{"compound": "CsNbN2", "space_group": "I-42d", "method": "r2SCAN+rVV10", "net spin moment [Bohr magnetons per atom]": 0.00}
{"compound": "Sr7HgO8", "space_group": "Fm-3m", "method": "r²SCAN", "net spin moment [Bohr magnetons per atom]": 0.00}